First-principles data

Within r²SCAN, a neutral B interstitial in ScHfN2 [P63/mmc] (32-atom cell) is found to have a maximum atomic displacement in the host lattice of 1.545 Å. Within r²SCAN, a neutral H interstitial defect in O3-type NaTiS2 (28-atom supercell) is found to have a maximum atomic displacement in the host lattice of 0.277 Å. Within r²SCAN, a neutral Mn vacancy (14-fold site) in Mn6BGe2 [P-62m] (27-atom cell) is found to have a maximum atomic displacement in the host lattice of 0.090 Å. A neutral H interstitial defect in SrZn3Ga9 [P-1, #2] (26-atom supercell) was studied in r²SCAN, where its maximum atomic displacement in the host lattice equals 0.257 Å. A neutral Li interstitial defect in K3NaP2O6F2 [P-3m1, #164] (28-atom supercell) was studied in r²SCAN, where its maximum atomic displacement in the host lattice equals 1.349 Å. Within r²SCAN, a neutral B interstitial in CrMnRh6 [P-6m2] (24-atom cell) is found to have a maximum atomic displacement in the host lattice of 0.222 Å. A neutral vacant Al site (site 1 of 6) in Ta2NbNi3Al6 [Cm, #8] (36-atom supercell) was studied in r²SCAN, where its maximum atomic displacement in the host lattice equals 0.162 Å. Within r²SCAN, a neutral S-on-Rh antisite in Rh3Bi2S2 [I213] (28-atom cell) is found to have a maximum atomic displacement in the host lattice of 0.475 Å. A neutral B interstitial defect in BaSi6 [Cmcm, #63] (28-atom supercell) was studied in r²SCAN, where its maximum atomic displacement in the host lattice equals 0.251 Å. Within r²SCAN, a neutral C interstitial defect in MgLaSn [P63/mmc, #194] (36-atom supercell) is found to have a maximum atomic displacement in the host lattice of 0.221 Å. A neutral H interstitial defect in TiNbZn2 [P4/mmm, #123] (32-atom supercell) was studied in r²SCAN, where its maximum atomic displacement in the host lattice equals 0.078 Å. A neutral Si self-interstitial in Mg2SiO4 [I-42d, #122] (56-atom supercell) was studied in HSE, where its maximum atomic displacement in the host lattice equals 1.074 Å. Within HSE, a neutral Cd self-interstitial in CdHgZn6Te8 [Cm, #8] (32-atom supercell) is found to have a maximum atomic displacement in the host lattice of 2.746 Å. Within r²SCAN, a neutral Ga self-interstitial in In12GaSn3 [P4/mmm, #123] (32-atom supercell) is found to have a maximum atomic displacement in the host lattice of 1.207 Å. Within r²SCAN, a neutral N interstitial defect in Pd4GaAl3 [R3, #146] (32-atom supercell) is found to have a maximum atomic displacement in the host lattice of 0.348 Å. Within GGA-PBEsol, a neutral Ar interstitial defect in Zr3WN6 [Cmc21, #36] (40-atom supercell) is found to have a maximum atomic displacement in the host lattice of 1.655 Å. A neutral I self-interstitial in RbFeO6I [P312, #149] (27-atom supercell) was studied in r²SCAN, where its maximum atomic displacement in the host lattice equals 0.433 Å. Within GGA-PBEsol, a neutral Ge self-interstitial in La3Pt4Ge2 [C2/m, #12] (27-atom supercell) is found to have a maximum atomic displacement in the host lattice of 1.363 Å. Within r²SCAN, a neutral O self-interstitial in Cd2InSbO6 [R3, #146] (30-atom supercell) is found to have a maximum atomic displacement in the host lattice of 0.510 Å. Within r²SCAN, a neutral Cu interstitial defect in K4HClBr2 [P2/m, #10] (32-atom supercell) is found to have a maximum atomic displacement in the host lattice of 1.486 Å. A neutral O interstitial defect in RuNi3Si4 [R3, #146] (32-atom supercell) was studied in r²SCAN, where its maximum atomic displacement in the host lattice equals 0.453 Å. Within r²SCAN, a neutral N interstitial defect in Sr3CaAl8 [P3m1, #156] (36-atom supercell) is found to have a maximum atomic displacement in the host lattice of 0.178 Å. A neutral Ag self-interstitial in Sr2AgCu3P4 [P-4m2, #115] (30-atom supercell) was studied in r²SCAN, where its maximum atomic displacement in the host lattice equals 2.545 Å. Within r²SCAN, a neutral H interstitial in Sn2Si3 [Cm] (30-atom cell) is found to have a maximum atomic displacement in the host lattice of 0.661 Å.